Calculations on Ca₂PI (space group R3̄m, #166) with HSE06 hybrid DFT yield a theoretical direct band gap of 2.68 eV.

Calculations on delafossite CuAlO₂ (space group R3̄m, #166) with HSE06 hybrid DFT yield a theoretical direct band gap of 3.98 eV.

Calculations on BaSi₃P₄Se (space group I2₁2₁2₁, #24) with HSE06 hybrid DFT yield a theoretical direct band gap of 1.15 eV.

Calculations on Ba₃TeF₄ (space group P4/mmm, #123) with HSE06 hybrid DFT yield a theoretical direct band gap of 3.34 eV.

With DFT (PBE), we obtain for BeCO₃ (space group Pma2, #28) a theoretical direct band gap of 5.85 eV.

Calculations on OsTeSe (space group Pca21) with r2SCAN meta-GGA yield a theoretical direct band gap of 0.42 eV.

With HSEsol, we obtain for BiCuTeBr₂ (space group P3m1, #156) a theoretical direct band gap of 1.63 eV, a theoretical band gap including spin-orbit coupling of 0.67 eV, a crystallographic density Dx of 6.18 g cm⁻³ and an energy relative to competing phases of 35 meV/atom.

With r2SCAN0, we obtain for LiPF6 (space group P312) a theoretical direct band gap of 12.53 eV, a crystallographic density Dx of 3.14 g cm⁻³ and an energy relative to competing phases of 20 meV/atom. Measurements on LiPF6 (R-3) find a density of 2.84 g/cm³.

Calculations on CuIn₃Sb₂Se₂ (space group P4̄m2, #115) with HSE06 hybrid DFT yield a theoretical direct band gap of 0.24 eV.

Calculations on Cs₂CuSbBr₆ (space group R3m, #160) with HSEsol yield a theoretical direct band gap of 2.90 eV, a crystallographic density Dx of 4.37 g cm⁻³ and an energy relative to competing phases of 25 meV/atom.

With HSE06 hybrid DFT, we obtain for alpha-CsReO4 (space group I41/amd) a theoretical direct band gap of 5.87 eV.

Calculations on AgTe (space group Pbca, #61) with DFT (PBE) yield a theoretical direct band gap of 0.53 eV. When AgTe (orthorhombic, Pnma) is measured, the band gap is 0.73 eV.

With HSE06 hybrid DFT, we obtain for Lu₃O₄I (space group P4/mmm, #123) a theoretical direct band gap of 2.58 eV.

With HSE06 hybrid DFT, we obtain for PbHfF₆ (space group R3̄, #148) a theoretical direct band gap of 7.46 eV.

With r2SCAN meta-GGA, we obtain for Mg2AsN3 (space group Cmc21) a theoretical direct band gap of 3.43 eV.

Calculations on BaLaScO₄ (space group Cmcm, #63) with HSE06 hybrid DFT yield a theoretical direct band gap of 4.82 eV.

Calculations on NaCrVO6 (space group C2) with HSE06 hybrid DFT yield a theoretical direct band gap of 3.53 eV.

With DFT (PBE), we obtain for LiFeSiO4 (space group Pc) a theoretical direct band gap of 1.62 eV.

Calculations on C₃O₃N₃Cl₃ (space group R32, #155) with HSE06 hybrid DFT yield a theoretical direct band gap of 4.96 eV.

Calculations on KAlPoTe (space group I212121) with HSEsol yield a theoretical direct band gap of 2.30 eV and a crystallographic density Dx of 4.55 g cm⁻³.

Calculations on Se₄IBr (space group P1, #1) with HSE06 hybrid DFT yield a theoretical direct band gap of 1.52 eV.

Calculations on Li₃PO₂F₄ (space group Amm2, #38) with HSE06 hybrid DFT yield a theoretical direct band gap of 8.45 eV, a crystallographic density Dx of 2.11 g cm⁻³ and an energy relative to competing phases of 50 meV/atom.

With HSE06 hybrid DFT, we obtain for Ca₂NF (space group R3̄m, #166) a theoretical direct band gap of 3.10 eV.

Calculations on Rb2ZrF6 (space group P-3m1) with HSE06 hybrid DFT yield a theoretical direct band gap of 9.22 eV, a crystallographic density Dx of 3.83 g cm⁻³ and an energy relative to competing phases of -9 meV/atom.